First-principles data

We ran PET-OMat-S (machine-learned potential) on a neutral Sn monovacancy in Hf$_{2}$CSn MAX phase (32-atom cell, from the pure elements) and found that its ΔE$_{f}$ is 2.2 eV.

When a neutral O monovacancy (next to 1 Cd and 3 Ga) in cubic Ga$_{4}$CdMgO$_{8}$ [F$\bar{4}$3m, #216] (28-atom cell, from the pure elements) is calculated with PBEsol, the ΔE$_{f}$ is 3.7 eV.

We ran PBEsol on a neutral As monovacancy (site 4 of 5) in monoclinic Al$_{3}$In$_{2}$As$_{5}$ [Cm, #8] (30-atom cell, from the pure elements) (remark: doubtful) and found that its ΔE$_{f}$ is 1.9 eV.

We ran MACE-MPA-0 (machine-learned potential) on a neutral Se-on-S antisite defect (next to 2 Hf and 1 Ti) in monoclinic TiHfS$_{2}$Se$_{2}$ [Pm, #6] (24-atom cell, from the pure elements) (remark: doubtful: it includes the strain energy of another functional's geometry) and found that its ΔE$_{f}$ is 0.4 eV.

When a neutral Sb monovacancy (site 2 of 4) in orthorhombic AlIn$_{5}$Sb$_{6}$ [Pmm2, #25] (24-atom cell, from the pure elements) is calculated with r2SCAN+rVV10 (remark: doubtful: it includes the strain energy of another functional's geometry), the ΔE$_{f}$ is 3.0 eV.

When a neutral Zr interstitial in ZrSi2 [Cmcm] (30-atom cell, Si-rich) is calculated with SevenNet-l3i5 (machine-learned potential), the ΔE$_{f}$ is 4.6 eV.

We ran PBEsol on the neutral Al vacancy (V_Al) in LiAlSe2 [R-3m, #166] (vs. pure elements, 28 atoms/cell) (remark: doubtful: it includes the strain energy of another functional's geometry) and found that its ΔE$_{f}$ is 4.5 eV.

We ran PBEsol on a neutral Se monovacancy in rhombohedral SnPbSSe [R3m, #160] (28-atom cell, from the pure elements) and found that its ΔE$_{f}$ is 2.2 eV.

We ran PET-OMat-S (machine-learned potential) on a neutral Al monovacancy (site 2 of 2) in trigonal Al$_{2}$GaSb$_{3}$ [P3m1, #156] (24-atom cell, from the pure elements) and found that its ΔE$_{f}$ is 2.3 eV.

We ran r2SCAN on a neutral Al monovacancy (next to 8 Al and 4 Mg) in orthorhombic Al$_{3}$Mg [Cmmm, #65] (32-atom cell, Mg-rich) (remark: doubtful: it includes the strain energy of another functional's geometry) and found that its ΔE$_{f}$ is 1.1 eV.

When a neutral Hf monovacancy (site 1 of 2) in rhombohedral Zr$_{2}$Hf$_{3}$N$_{5}$ [R$\bar{3}$m, #166] (40-atom cell, from the pure elements) is calculated with PBEsol, the ΔE$_{f}$ is 3.3 eV.

We ran PET-OMat-S (machine-learned potential) on a neutral Mn monovacancy in LiMgPdSn-type CoFeMnSi (32-atom cell, from the pure elements) and found that its ΔE$_{f}$ is 0.9 eV.